Computed values

HSE06-D3(BJ)//r²SCAN+rVV10 run on amorphous HfO2 with 6.7 OH per nm², HfCl4 adsorbed on a full inhibitor layer of butyl(dimethylamino)dimethylsilane (bound by SiMe2(nBu)(NMe2) + H* → SiC6H15* + C2H7N; 2.5 per nm²), less one molecule per cell,, 1.19 nm² cell (remark: not checked against measurements; includes a rearrangement of the surface; one patch of a glass that a learned potential made) finished: ΔE_ads for the molecularly adsorbed state (negative = stable) = -1.74 eV
rev-vdW-DF2//r²SCAN+rVV10 run on clean Ru(0001), reaction Ru(tmm)(CO)3 → Ru(tmm)(CO)3* (between the inhibitors; Ru(tmm)(CO)3 = tricarbonyl(trimethylenemethane)ruthenium) at a full inhibitor layer of (tert-butyl)(dimethylamino)dimethylsilane (bound by SiMe2(tBu)(NMe2) → SiC8H20N* + ½ H2; 1.9 per nm²), lateral cell area: 1.57 nm² (remark: not checked against measurements; the inhibitors move aside, over an unknown barrier; the top may be a constrained point on the way into the layer) finished: TS energy relative to separated reactants = 1.09 eV, transition-state energy relative to the adsorbed state = 1.63 eV
transition-state theory on rev-vdW-DF2//r²SCAN+rVV10 run on 0.50 ML O/W(110) in the (2×1) phase (3-fold hollow sites), HfCl4 adsorbed on a full inhibitor layer of aniline (bound by aniline → C6H6N* + ½ H2; 3.5 per nm²), less one molecule per cell,, lateral cell area: 1.70 nm² (remark: not checked against measurements; the inhibitors move aside, over an unknown barrier; with estimated vibrations) finished: molecular desorption activation energy from the local Arrhenius slope at 250 °C = 0.51 eV, log10(k_des/s⁻¹) for molecular desorption at 150 °C = 11.2, log10(k_des/s⁻¹) for molecular desorption at 250 °C = 12.4
transition-state theory on r²SCAN+rVV10 run on bare TiN(100) surface, reaction [C6H6N]* + WOCl4 → Cl* + [C6H6N]WOCl3 at a full inhibitor layer of aniline (bound by aniline → C6H6N* + ½ H2; 4.5 per nm²), 1.78 nm² periodic slab, gas held at 10 Pa (remark: not checked against measurements; in the adsorbed product the ligand only bridges to the surface; other bonds change too; with estimated vibrations) finished: Arrhenius desorption energy E_des of the gaseous product, T = 400 °C = 0.95 eV, log10 A (s⁻¹) for desorption of the gaseous product at 400 °C = 19.7, decadic logarithm of the rate constant for release of the gaseous product from the surface in s⁻¹ at 400 °C = 12.6
r²SCAN+rVV10 run on amorphous SiO2 with 4.1 OH per nm², reaction O-H* + HfCl4 → O-HfCl3* + HCl at a full inhibitor layer of (tert-butyl)(dimethylamino)dimethylsilane (bound by SiMe2(tBu)(NMe2) + H* → SiC6H15* + C2H7N; 2.1 per nm²), 1.45 nm² cell (remark: not checked against measurements; one patch of a glass that a learned potential made; the slab has a lower form) finished: TS energy relative to separated reactants = 0.06 eV, transition-state energy relative to the adsorbed state = 0.83 eV, shift of the transition-state energy by the inhibitor, inhibited less uninhibited surface, each at its best site = 0.79 eV, reaction energy from the separated reactants to the adsorbed products = -0.16 eV, reaction energy including product desorption, relative to the separated reactants = 0.08 eV
rev-vdW-DF2//r²SCAN+rVV10 run on clean Cu(100), reaction Hf(NMe2)4 → C8H23HfN4* + H* (by C-H scission; Hf(NMe2)4 = tetrakis(dimethylamido)hafnium) at a full inhibitor layer of butanethiol (bound by BuSH → C4H9S* + ½ H2; 5.9 per nm²), less one molecule per cell,, lateral cell area: 1.01 nm² (remark: not checked against measurements; a product has no bond to the surface, and might desorb; the reference layer relaxed to a lower form) finished: reaction energy from the separated reactants to the adsorbed products = 0.90 eV
r²SCAN+rVV10 run on amorphous Si3N4 with 4.3 F and 4.3 NH per nm², reaction F* + Hf(OtBu)4 → OtBu* + HfF(OtBu)3 (Hf(OtBu)4 = tetrakis(tert-butoxo)hafnium), 1.16 nm² cell (remark: crowded by its periodic images; one patch of a glass that a learned potential made; the slab has a lower form) finished: dTS(Hf–F) of the bond formed in the reaction = 2.25 Å, dTS(O–Si) of the bond formed in the reaction = 2.20 Å, dTS(F–Si) of the bond cleaved in the reaction = 1.69 Å, TS imaginary frequency (lower bound) = 106 cm^-1